Formula & Space group & Functional & Result \\
\hline
SnZn$_{8}$Cu$_{4}$ & I4/mmm & DFT-r2SCAN & total DOS at the Fermi energy calculated with SOC 0.30 per eV per atom \\
FePm$_{2}$LiO$_{6}$ & R$\bar{3}$ & r2SCAN+U & hole eff. mass (ab plane) 3.6 m₀; m$_{h}$* (∥ c) 0.83 m₀ \\
Mn$_{2}$ScSiC & Cmcm & DFT-r2SCAN & single-crystal elastic constant C44 77.3 GPa; single-crystal elastic constant C55 123 GPa; single-crystal elastic constant C66 85.5 GPa \\
LiSrSb & Pnma & r2SCAN+rVV10 & single-crystal elastic constant C44 37.6 GPa; single-crystal elastic constant C55 29.2 GPa; single-crystal elastic constant C66 33.5 GPa \\
Zn$_{4}$Cu$_{4}$Ni & I4/mmm & DFT-r2SCAN & single-crystal elastic constant C11 222 GPa; single-crystal elastic constant C12 72.6 GPa; single-crystal elastic constant C13 135 GPa; single-crystal elastic constant C33 164 GPa; single-crystal elastic constant C44 86.5 GPa; single-crystal elastic constant C66 18.8 GPa \\
ZnIrNiSr & R3m & DFT-r2SCAN & unscreened Drude plasma energy 3.61 eV; minimum unscreened ħω_p over polarizations 2.23 eV; lowest volume plasmon energy E$_{p}$ 6.44 eV; localised surface plasmon Q factor (−ε$_{1}$/ε$_{2}$) for 633 nm light 0.00; total solar absorptance of an opaque surface 48 %; daylight transmission at 10 nm thickness 36 % \\
GaNi$_{3}$Y$_{2}$Si$_{4}$ & P$\bar{4}$m2 & DFT-r2SCAN & principal component of the electric field gradient at the yttrium site 4.67 ×10²¹ V/m²; (V$_{xx}$ − V$_{yy}$)/V$_{zz}$ at the Y site 0.37; principal component of the electric field gradient at the gallium site -3.49 ×10²¹ V/m²; (V$_{xx}$ − V$_{yy}$)/V$_{zz}$ at the Ga site 0.00; Ga quadrupolar coupling constant C$_{Q}$ (absolute value) 14.4 MHz; highest-frequency Ga NQR line 7.22 MHz \\
SrLa2Zn3 & P4/mmm & DFT-r2SCAN & lanthanum 5d occupation number per atom 2.8; mean energy of the filled lanthanum 5d states measured from the Fermi level -1.56 eV; lanthanum 4f occupation number per atom 0.2; mean energy of the filled lanthanum 4f states measured from the Fermi level -0.92 eV; zinc 3d occupation number per atom 10; mean energy of the filled zinc 3d states measured from the Fermi level -7.20 eV \\
PuCe$_{2}$Cs$_{3}$Te$_{6}$ & C2/m & r2SCAN+rVV10 & atomic volume 41.7 A^3/atom \\
Sn$_{2}$InMg$_{6}$ & Immm & DFT-r2SCAN & total DOS at the Fermi energy calculated with SOC 0.43 per eV per atom \\
KAg2NpBr8 & P-1 & r2SCAN+rVV10 & effective mass of electrons 0.68 m₀ \\
La2Cu2Ge3 & Cmcm & DFT-r2SCAN & formation energy from the elements -0.68 eV/atom \\
CeLi$_{3}$Br$_{6}$ & C2 & r2SCAN+U & saturation magnetization 0.042 T \\
Ga$_{4}$Rh$_{2}$LaCa & Amm2 & DFT-r2SCAN & hyperbolic bandwidth 0.00 eV; mean imaginary part of the interband dielectric function from 800 to 2500 nm 36 \\
Sn$_{3}$Pd$_{2}$Y$_{3}$ & P$\bar{6}$2m & DFT-r2SCAN & bandgap calculated with spin–orbit coupling (SOC) 0.00 eV \\
Ti$_{9}$O$_{17}$ & P$\bar{1}$ & r2SCAN+U & average net Bader charge per Ti atom 2.33 e; average net Bader charge per O atom -1.24 e \\